DFT results

formula  space group  system  theory  remark  result
La₅SiTe₄  I4/m, No. 87  -  r²SCAN+SOC  -  density of states within about 0.4 eV of the Fermi level 0.540 states/eV per atom
Nb₄Ta₂W  C2/m, No. 12  -  r²SCAN  -  mean distance from Nb to its 8 nearest neighbours 2.842 Å; mean distance from Ta to its 8 nearest neighbours 2.854 Å
Na3GaI4  I4/mmm  (100) surface, 9.6 Å film  WC  -  electron affinity 2.4 eV
Mo₇V₅  C2/m, No. 12  -  HSE12s  -  theoretical band gap 0.0 eV
Al₈Ag  I4/mmm, No. 139  (100) facet, d_slab = 12.8 Å  r²SCAN+SOC  -  density of states within about 0.2 eV of the Fermi level 0.404 states/eV per atom
Mo₂WS₅Te  -  neutral V_S defect (site 5 of 5) in a sheet, 27-site supercell, all Δμ = 0 relative to the elemental phases  HSE  -  formation energy 3.0 eV
InPdPtCa  F4̄3m, No. 216  Hf_Ca defect, 1 out of 8  OFR2  -  density of states within about 0.4 eV of the Fermi level 0.461 states/eV per atom
Rb₂H₂SeO₂Cl₄  Cmc2₁, No. 36  F_O defect (3-fold site), 1 out of 8  r²SCAN  -  lattice constant a 10.39 Å; lattice constant b 9.911 Å; lattice constant c 9.356 Å; mean distance from the doped site to its nearest neighbour 2.318 Å; change in volume per atom 0.059 %
Ni₂ZrSi₂  I4/mmm, No. 139  Nb_Zr defect, 1 out of 5  HISS  -  density of states within about 0.4 eV of the Fermi level 0.362 states/eV per atom
Al₂InNiIr₂Ti₃  Amm2, No. 38  neutral V_Ti defect (site 2 of 2), 27-site supercell, all Δμ = 0 relative to the elemental phases  SevenNet-l3i5 (machine-learned potential)  -  formation energy 2.5 eV
Hg₂Cd₂SeTe₃  Amm2, No. 38  S_Te defect (site 2 of 2), 1 out of 12  r²SCAN  -  lattice constant a 4.552 Å; lattice constant b 9.101 Å; lattice constant c 12.79 Å; mean distance from the doped site to its 4 nearest neighbours 2.597 Å; change in volume per atom -1.982 %
Pd₂TiHf₃  P4mm, No. 99  -  MACE-MPA-0 (machine-learned potential)  without LO-TO splitting  highest zone-center phonon 233 cm⁻¹
SrP₃  C2/m, No. 12  -  OFR2  doubtful: it includes the strain energy of another functional's geometry  formation energy -0.7 eV per atom
Hf₂TaS₄Te₂  Cm, No. 8  -  optB88-vdW  -  volume 24 Å³ per atom
AgBr  -  (110) film, about 14 Å thick, with Cs for the outermost Ag  GGA-PBEsol  -  mean distance to the nearest neighbour 2.899 Å; height between the outermost atoms 16.91 Å; distance from a replaced site to the nearest atom of the rest of the film 3.156 Å
PbCuF₆  P1̄, No. 2  Al_Cu defect, 1 out of 4  HSE  doubtful  theoretical widest gap near the Fermi level 1.249 eV
SnTi₂N  R3m, No. 160  -  HSE  doubtful: it includes the strain energy of another functional's geometry  formation energy -1.1 eV per atom
Rb₂TeBr₄I₂  I4/m, No. 87  (101) facet, d_slab = 12.7 Å  HSE  -  ionization energy 6.4 eV
Fe5Al6  C2/m  Cr substituting for Fe (8-fold site), 1 in 15  GGA-PBEsol  -  substitution energy 1.2 eV
Sc5GaN6  C2/m  Zr substituting for Sc (site 2 of 3), 1 in 15  HSE  -  theoretical widest gap near the Fermi level 1.364 eV; theoretical gap between filled and empty levels 0.000 eV
cadmium metagermanate perovskite  -  (001) facet, d_slab = 10.5 Å  r²SCAN+D3(BJ)-ATM  -  surface energy 1.2 J/m²
Nb₂Ta  Cmmm, No. 65  neutral Ta_Nb defect (next to 4 Nb and 4 Ta), cell size N_atoms = 24  HSE  -  density of states within about 0.4 eV of the Fermi level 1.141 states/eV per atom
Sn₂Cu₂AgNi₃  P4̄m2, No. 115  -  r²SCAN  -  density of states within about 0.4 eV of the Fermi level 0.497 states/eV per atom
Hf2NbMoC4  R3m  (11-20) surface, 4.8 Å film  r²SCAN+D3(BJ)+SOC  -  work function 3.8 eV
Ni₄PtFeMn₄  P4/m, No. 83  (110) facet, d_slab = 18.8 Å  GGA-PBEsol  -  work function 4.0 eV
NiV2O6  Amm2  (010) surface, 10.7 Å film  HSE  -  surface energy 0.5 J/m²
lanthanum zirconate pyrochlore  -  Ca_Zr defect, 1 out of 8  r²SCAN  -  net spin moment of the cell 2 μB; largest spin moment on one atom 0.239 μB
CuLaCa₂  P4mm, No. 99  Au_Cu defect, 1 out of 8  HSE  -  substitution energy -1.5 eV
LiTaCoAl  F-43m  -  GGA-PBEsol  -  electron effective mass 0.65 electron masses
InPd₂Zr  Fm3̄m, No. 225  (110) facet, d_slab = 6.9 Å  MS-PBEl  doubtful: it includes the strain energy of another functional's geometry  surface energy 1.4 J/m²
Li₄Si₂SeS₅  Cm, No. 8  -  r²SCAN  -  volume 20 Å³ per atom
Fe2Co3Ni2  -  (100) film, about 8 Å thick (on the ordered crystal's own axes), with Mn for the outermost Fe  r²SCAN  -  magnetic moment 2.0 μB per atom